gas-phase reaction TeCl(NH2) → TeCl + NH2 / ωB97M(2)//PBE0-D3(BJ) (remark: not checked against measurements; spin-orbit coupling is treated only roughly) / bond dissociation enthalpy (BDE) at 298 K 240.5 kJ mol⁻¹
gas-phase reaction MgCl(OH) → MgCl + OH / r2SCAN-D4//PBE0-D3(BJ) (remark: not checked against measurements) / bond dissociation enthalpy (BDE) at 298 K 432.9 kJ mol⁻¹
the gas-phase reaction BF(OH)2 → B(OH)2 + F / ωB97M-V//PBE0-D3(BJ) (remark: not checked against measurements) / bond dissociation enthalpy (BDE) at 298 K 705.2 kJ mol⁻¹ / Gibbs energy change on reaction at 298 K and 1 bar 665 kJ mol⁻¹ / Gibbs energy change on reaction at 500 K and 1 bar 636 kJ mol⁻¹ / Gibbs energy change on reaction at 700 K and 1 bar 608 kJ mol⁻¹
gas-phase reaction NHCl2 → NCl2 + H / CCSD(T)//PBE0-D3(BJ) (remark: not checked against measurements) / bond dissociation enthalpy (BDE) at 298 K 334.7 kJ mol⁻¹
gas-phase reaction NH2Cl → NHCl + H / PBE0-D3(BJ) (remark: not checked against measurements) / bond dissociation enthalpy (BDE) at 298 K 367.8 kJ mol⁻¹ / entropy of reaction at 298 K and 1 bar 115 J/(mol K)
gas-phase reaction InMe2(OMe) → InMe(OMe) + Me / r2SCAN-D4//PBE0-D3(BJ) (remark: not checked against measurements) / bond dissociation enthalpy (BDE) at 298 K 231.2 kJ mol⁻¹
the gas-phase reaction CrO2 → CrO + O / ωB97M(2)//PBE0-D3(BJ) (remark: not checked against measurements) / bond dissociation enthalpy (BDE) at 298 K 562.5 kJ mol⁻¹
gas-phase reaction BMe(OMe)2 → BMe(OMe) + OMe / ωB97M(2)//PBE0-D3(BJ) (remark: not checked against measurements) / bond dissociation enthalpy (BDE) at 298 K 562.0 kJ mol⁻¹
the gas-phase reaction Hf(SiH3)(NMe2)3 → Hf(NMe2)3 + SiH3 / ωB97M(2)//PBE0-D3(BJ) (remark: not checked against measurements) / bond dissociation enthalpy (BDE) at 298 K 304.6 kJ mol⁻¹
gas-phase reaction Ge(NMe2) → Ge + NMe2 / CCSD(T)//PBE0-D3(BJ) (remark: not checked against measurements) / bond dissociation enthalpy (BDE) at 298 K 309.0 kJ mol⁻¹
gas-phase reaction GaEt3(thf) → GaEt3 + THF, thf: tetrahydrofuran / PBE0-D3(BJ) (remark: this method missed its lab check) / bond dissociation enthalpy (BDE) at 298 K 55.1 kJ mol⁻¹ / entropy of reaction at 298 K and 1 bar 168 J/(mol K)
gas-phase reaction S(OH)2 → S(OH) + OH / ωB97M(2)//PBE0-D3(BJ) (remark: not checked against measurements) / bond dissociation enthalpy (BDE) at 298 K 312.3 kJ mol⁻¹
gas-phase reaction BMeCl2 → BMeCl + Cl / CCSD(T)//PBE0-D3(BJ) (remark: not checked against measurements) / bond dissociation enthalpy (BDE) at 298 K 501.8 kJ mol⁻¹
gas-phase reaction MnH(CO)5 → Mn(CO)5 + H / r2SCAN-D4//PBE0-D3(BJ) (remark: not checked against measurements) / bond dissociation enthalpy (BDE) at 298 K 271.5 kJ mol⁻¹
gas-phase reaction Pd(MeCp)2 → Pd(MeCp) + MeCp / r2SCAN-D4//PBE0-D3(BJ) (remark: not checked against measurements; a ground state's spin is unsure) / bond dissociation enthalpy (BDE) at 298 K 257.0 kJ mol⁻¹
gas-phase reaction SnH2(thf) → SnH2 + THF, thf: tetrahydrofuran / ωB97M-V//PBE0-D3(BJ) (remark: not checked against measurements) / bond dissociation enthalpy (BDE) at 298 K 70.6 kJ mol⁻¹ / Gibbs energy change on reaction at 298 K and 1 bar 32 kJ mol⁻¹ / Gibbs energy change on reaction at 500 K and 1 bar 4 kJ mol⁻¹ / Gibbs energy change on reaction at 700 K and 1 bar -23 kJ mol⁻¹
gas-phase reaction TiEtCl3 → TiCl3 + Et / CCSD(T)//PBE0-D3(BJ) / bond dissociation enthalpy (BDE) at 298 K 219.4 kJ mol⁻¹
the gas-phase reaction Ba(EtCp)2 → Ba(EtCp) + EtCp / ωB97M-V//PBE0-D3(BJ) (remark: not checked against measurements) / bond dissociation enthalpy (BDE) at 298 K 381.8 kJ mol⁻¹ / Gibbs energy change on reaction at 298 K and 1 bar 321 kJ mol⁻¹ / Gibbs energy change on reaction at 500 K and 1 bar 277 kJ mol⁻¹ / Gibbs energy change on reaction at 700 K and 1 bar 233 kJ mol⁻¹
the gas-phase reaction SiMeCl3 → SiCl3 + Me / ωB97M(2)//PBE0-D3(BJ) / bond dissociation enthalpy (BDE) at 298 K 401.5 kJ mol⁻¹
gas-phase reaction MgCp2(NH2Me) → MgCp2 + MeNH2 / ωB97M(2)//PBE0-D3(BJ) (remark: not checked against measurements) / bond dissociation enthalpy (BDE) at 298 K 46.0 kJ mol⁻¹
gas-phase reaction GeH3(NHtBu) → GeH3 + NHtBu / PBE0-D3(BJ) (remark: not checked against measurements) / bond dissociation enthalpy (BDE) at 298 K 310.7 kJ mol⁻¹ / entropy of reaction at 298 K and 1 bar 173 J/(mol K)
gas-phase reaction PdBr2 → PdBr + Br / CCSD(T)//PBE0-D3(BJ) (remark: not checked against measurements; a ground state's spin is unsure) / bond dissociation enthalpy (BDE) at 298 K 190.7 kJ mol⁻¹
gas-phase reaction Hf(NH2)2(NMe2)2 → Hf(NH2)(NMe2)2 + NH2 / ωB97M(2)//PBE0-D3(BJ) (remark: not checked against measurements) / bond dissociation enthalpy (BDE) at 298 K 444.5 kJ mol⁻¹
gas-phase reaction SbCl3(C2H4) → SbCl3 + C2H4 / CCSD(T)//PBE0-D3(BJ) (remark: not checked against measurements; a ligand is only loosely held) / bond dissociation enthalpy (BDE) at 298 K 13.7 kJ mol⁻¹
gas-phase reaction Zr(NH2)(NMe2)3 → Zr(NH2)(NMe2)2 + NMe2 / CCSD(T)//PBE0-D3(BJ) (remark: not checked against measurements) / bond dissociation enthalpy (BDE) at 298 K 366.2 kJ mol⁻¹
the gas-phase reaction Ir(thd)(C2H4)2 → Ir(thd)(C2H4) + C2H4, thd: 2,2,6,6-tetramethyl-3,5-heptanedionato / ωB97M-V//PBE0-D3(BJ) (remark: not checked against measurements) / bond dissociation enthalpy (BDE) at 298 K 227.4 kJ mol⁻¹ / Gibbs energy change on reaction at 298 K and 1 bar 172 kJ mol⁻¹ / Gibbs energy change on reaction at 500 K and 1 bar 134 kJ mol⁻¹ / Gibbs energy change on reaction at 700 K and 1 bar 97 kJ mol⁻¹
gas-phase reaction SnMe3Br → SnMe3 + Br / ωB97M-V//PBE0-D3(BJ) / bond dissociation enthalpy (BDE) at 298 K 352.7 kJ mol⁻¹ / Gibbs energy change on reaction at 298 K and 1 bar 313 kJ mol⁻¹ / Gibbs energy change on reaction at 500 K and 1 bar 285 kJ mol⁻¹ / Gibbs energy change on reaction at 700 K and 1 bar 258 kJ mol⁻¹
gas-phase reaction SiH3(NEtMe) → SiH3 + NEtMe / ωB97M-V//PBE0-D3(BJ) in PySCF (remark: not checked against measurements) / bond dissociation enthalpy (BDE) at 298 K 374.7 kJ mol⁻¹
gas-phase reaction Al(iPr-fmd)3 → Al(iPr-fmd)2 + iPr-fmd, iPr-fmd: N,N'-diisopropylformamidinato / ωB97M(2)//PBE0-D3(BJ) (remark: not checked against measurements) / bond dissociation enthalpy (BDE) at 298 K 479.7 kJ mol⁻¹
the gas-phase reaction Zr(NH2)3(NMe2) → Zr(NH2)2(NMe2) + NH2 / ωB97M(2)//PBE0-D3(BJ) (remark: not checked against measurements) / bond dissociation enthalpy (BDE) at 298 K 414.5 kJ mol⁻¹
gas-phase reaction TeMe(OtBu) → TeMe + OtBu / ωB97M-V//PBE0-D3(BJ) (remark: not checked against measurements; spin-orbit coupling is treated only roughly) / bond dissociation enthalpy (BDE) at 298 K 211.5 kJ mol⁻¹ / Gibbs energy change on reaction at 298 K and 1 bar 162 kJ mol⁻¹ / Gibbs energy change on reaction at 500 K and 1 bar 127 kJ mol⁻¹ / Gibbs energy change on reaction at 700 K and 1 bar 92 kJ mol⁻¹
gas-phase reaction B(NH2)3 → B(NH2)2 + NH2 / CCSD(T)//PBE0-D3(BJ) (remark: not checked against measurements) / bond dissociation enthalpy (BDE) at 298 K 516.0 kJ mol⁻¹